Formula, Case, Method, Remark, "ΔE_ads, reactive, from the gas phase (exothermic < 0) [eV]"
ZrCl₄ on a Si(100)-(2×1) slab whose dimer atoms each carry one F, "coverage 0.85 per nm², reacted: split into ZrFCl3 (with F from the surface, on F) and Cl (on Si), 1 Zr-Cl bond opened", HSE06-D3//r2SCAN+rVV10, not checked against measurements; other products may be lower, -0.96
HNMe2 adsorbed on amorphous SiO2 with 4.1 OH per nm², "coverage 0.69 per nm², reacted: C2H8N (with H from the surface, unbound)", rev-vdW-DF2//r2SCAN+rVV10, "the same calculation in r2SCAN+rVV10 missed its lab check; one small patch, and a learned potential made the glass; the surface is metastable, as it has a lower form; other products may be lower", -1.09
SiCl₄ on fluorinated monoclinic HfO₂(001) with F_br at 7.6 nm⁻², "coverage 0.95 per nm², reacted: split into SiCl3 (on Hf and O) and Cl (on Hf), 1 Si-Cl bond opened", HSE06-D3//r2SCAN+rVV10, "not checked against measurements; one of several forms of this termination; the surface is metastable, as it has a lower form; other products may be lower", -1.78